YTiRuO6 (Pna21) by r2SCAN, with HSE06's ε∞ → static dielectric constant 39.2
K1 O8 Re2 Tl1 (P1, #1) by r2SCAN meta-GGA → static dielectric constant 8.9